First-principles data

DFT-r2SCAN predicts that LaIrGe$_3$ (space group #107) has a phonon-limited resistivity at 300 K of 25.8 μΩ cm.

DFT-r2SCAN predicts that Sr2ThMn2As4 (space group C2/m) has an energy of formation of -1.18 eV/atom.

DFT-r2SCAN predicts that Cu2Ge (space group P4/nmm) has a calculated band gap of 0.00 eV.

r²SCAN+rVV10, averaged at 300 K gives ordered InSe$_{0.5}$S$_{0.5}$ (space group #5) a mean hole mass of 0.46 mₑ.